dissociation of adsorbed W(CH3)6 into adsorbed W(CH3)5 and CH3 on the Si-terminated (112) surface of tetragonal WSi2 carrying 7.2 H atoms per nm², supercell area of 1.24 nm² by optB88-vdW//rev-vdW-DF2 (remark: the same calculation in rev-vdW-DF2 missed its lab check on clean surfaces' barriers; any barrier to entering the layer is left out) => energy of the transition state relative to the gas-phase reactant 0.00 eV
Si–Ge bond scission in aqueous Si(GeH3)3-GeH3, a molecular model of SiGe, by H2O with the aid of H3PO4, microsolvated by 3 additional H2O, c(etchant) = 1 mol/L, direct path without an adduct by LC-ωPBE-D3(BJ)/SMD//B3LYP-D4 (remark: this method missed its lab check; no saddle was found, so a constrained structure stands in for it) => Gibbs energy of the first transition state relative to the separated reactants (Si-O forms, Si-Ge breaks and H transfer, 25 °C) 154.7 kJ/mol
diamond cubic Si (space group Fd-3m), platinum on a lattice site neighboring tellurium on a lattice site, lowest-energy configuration for each charge state by HSE06 (remark: the spin is unsure) => transition level above valence band (+1/0) 0.63 eV, pressure coefficient of the transition level's height above the valence band (+1/0) -2 meV/GPa, pressure coefficient of the transition level's depth below the conduction band (+1/0) -15 meV/GPa
bare (100) face of TiN, Cl atom (in CH3AlCl; bonded to Al, and to Ti of the surface) of the adsorbed product of the step AlMe2Cl → AlMeCl* + Me*, adsorption density 0.86 nm⁻² by PBEsol ΔSCF on r²SCAN+rVV10 geometries (remark: not checked against measurements; the program warned about the relaxation's electronic state; the product may have lower forms) => core-level Cl 2p3/2 binding-energy shift (relative to Cl bonded to Al in gaseous AlMe2Cl, after adding the adsorbate-free surface's work function) -2.92 eV
amorphous In-Ga-Zn oxide (In:Ga:Zn = 4:1:1), O atom (neighbours Ga at 1.83 Å (which has 3 O), In at 2.16 Å (5 O), In at 2.20 Å (6 O); 4.43 Å from the defect) at an O vacancy holding one H (charge 0; as H on metal; the missing O was bonded to 3 In; nearest metals In at 1.9 Å, In at 2.3 Å, In at 2.8 Å, In at 3.1 Å and Ga at 3.1 Å) by HSE06 on r²SCAN geometries (remark: not checked against measurements; a learned potential made the glass; the structure isn't a minimum in HSE06; this form is never the stable one in HSE06) => isotropic ¹⁷O hyperfine coupling -44.6 MHz, principal ¹⁷O hyperfine value (smallest in size) -29.4 MHz, principal ¹⁷O hyperfine value (middle in size) -30.3 MHz, principal ¹⁷O hyperfine value (largest in size) -74.0 MHz
monoclinic ZrO2 (space group P2_1/c), ruthenium on the zirconium site, charge -3, spin 1/2, about C1 symmetry, nucleus: Zr with 7 O at 2.01 to 2.30 Å and 1 Ru at 2.79 Å, 2.79 Å from the atom with the most spin by DD-PBE0 on HSE06 geometries (remark: this charge is never the stable one) => net spin on the atom (in its Voronoi cell) -0.022 electrons
rearranged form of hydroxylated tetragonal SrTiO3(001), SrO-ended, with OH that bridge two Sr and lattice OH, after adsorbing 0.8 HF per nm², removal of one surface atom as H2O(g), 1.21 nm² cell by HSE06//r²SCAN+rVV10 (remark: not checked against measurements; a rebuilt layer, which a real surface needn't reach; an upper bound) => removal energy (at the easiest site found, with any ligands taken from the surface) 0.72 eV
MoOBr* dissociation to MoO* and Br* on Mo/Si-terminated t-MoSi2(110) by rev-vdW-DF2 (remark: this method puts whole depositions too far uphill) => reaction energy (each species adsorbed separately) 1.22 eV
gaseous BMe2(OH2), name: aquadimethylboron by G0W0@ωB97X-D3(BJ)//ωB97X-D3(BJ) (remark: not checked against measurements) => binding energy of occupied level 1 (counted from the highest, with levels of like energy grouped) 6.1 eV, binding energy of occupied level 2 (counted from the highest, with levels of like energy grouped) 11.0 eV, binding energy of occupied level 3 (counted from the highest, with levels of like energy grouped) 12.4 eV, binding energy of occupied level 4 (counted from the highest, with levels of like energy grouped) 12.7 eV, binding energy of occupied level 5 (counted from the highest, with levels of like energy grouped) 13.2 eV, binding energy of occupied level 6 (counted from the highest, with levels of like energy grouped) 13.8 eV
Ru(0001)-(2×2) with 0.25 ML of O in hcp sites, C atom (bonded to 3 H and C; C-C 1.53 Å; one of 3 alike) of intact adsorbed Hf(NEtMe)4, adsorption density 0.57 nm⁻² by r²SCAN ΔSCF on r²SCAN+rVV10 geometries (remark: not checked against measurements; the hole is probably overscreened in this small cell; a charge-transfer final state, so the main line may lie higher) => core-level C 1s binding-energy shift (relative to C bonded to 3 H and C in gaseous Hf(NEtMe)4, after adding the adsorbate-free surface's work function) 0.79 eV, final-state (screening) part of the C 1s shift (relative to C bonded to 3 H and C in gaseous Hf(NEtMe)4, after adding the adsorbate-free surface's work function) -0.91 eV
SiH2Cl2(ads) → SiH2Cl(ads) + Cl(ads) on Si-terminated NiSi2(111), PF3-precovered at 1.7 nm⁻², supercell area of 1.15 nm² by optB88-vdW//rev-vdW-DF2 (remark: the same calculation in rev-vdW-DF2 missed its lab check on clean surfaces' barriers; an adsorbed state may be short-lived; only an estimate, as no saddle converged) => activation barrier from the adsorbed reactant 0.51 eV, reverse activation barrier from the separately adsorbed products 1.53 eV
polar orthorhombic (Pca21) HfO2 with Eu on 12.5% of the cation sites and compensating vacancies on 3.12% of the O sites, stress-free boundary conditions, one quasirandom Hf28Eu4O62 simulation cell, whole-cell polarization switching that swaps polar and spacer layers by LDA (remark: not checked against measurements) => switching barrier 49.2 meV per formula unit, energy of the reversed state relative to the start, with the dopants left in place 48.2 meV per formula unit, spontaneous polarization (half the charge switched along c) 42.6 μC/cm²
gaseous C9H27Ge3P (SMILES [CH3][Ge]([CH3])([CH3])[P]([Ge]([CH3])([CH3])[CH3])[Ge]([CH3])([CH3])[CH3]), of the crystal in space group P21/c, Z = 4 (primitive cell), hypothetical packing adopted from the Si analogue by rev-vdW-DF2 => lowest harmonic wavenumber 53 cm-1
ordered In0.25Al0.75As (space group P-43m), calcium on the indium site, atomically ordered alloy by r²SCAN with HSE06 band edges + a polaron self-interaction correction (remark: not converged with the cell's size; may be too deep; this method missed its lab check) => transition level above valence band (0/-1) 0.43 eV, transition level below conduction band (0/-1) 1.72 eV
low quartz (SiO2), carbon on the silicon site neighboring an oxygen vacancy, μ_tot(q = 0) = 0 μB, μ_tot(q = -1) = 1 μB, q = 0 in a metastable atomic configuration by r2SCAN (remark: it has rearranged away from the named sites; such values missed their lab check) => relaxation energy (charge 0, from the geometry of charge -1) 1.53 eV, Huang Rhys factor (charge 0, from the geometry of charge -1) 42, effective phonon energy (charge 0, along the 0/-1 configuration coordinate) 30 meV, relaxation energy (charge -1, from the geometry of charge 0) 1.63 eV, Huang Rhys factor (charge -1, from the geometry of charge 0) 38, effective phonon energy (charge -1, along the 0/-1 configuration coordinate) 36 meV
the reaction HCl* → Cl* + H* on Si-terminated PtSi(011) (axes b < a < c) precovered with 7.6 Pt per nm², 1.58 nm² cell by RPBE//rev-vdW-DF2 (remark: the surface itself rearranges; the layer rearranges into a lower form than its reference; the layer has a lower arrangement that the search missed; the saddle has no imaginary mode on a rigid slab) => reverse activation barrier from the separately adsorbed products 1.67 eV